orthorhombic Ag₂CoSc₆ (Amm2) by r²SCAN -> mean Bader charge on scandium atoms 1.22 e, mean Bader charge on cobalt atoms -2.95 e, mean Bader charge on silver atoms -2.17 e
tetragonal ordered Cs₀.₂₅Rb₀.₇₅H (I4/mmm) by r2SCAN+rVV10 -> mean Bader basin volume V_Bader of Cs 41.6 Å3, mean Bader basin volume V_Bader of Rb 32.2 Å3, mean Bader basin volume V_Bader of H 20.7 Å3